Computed values

* Ag5Au (No. 189): r²SCAN elastic modulus c11 156 GPa, elastic modulus c12 100 GPa, elastic modulus c13 77.6 GPa, elastic modulus c33 172 GPa, elastic modulus c44 24.8 GPa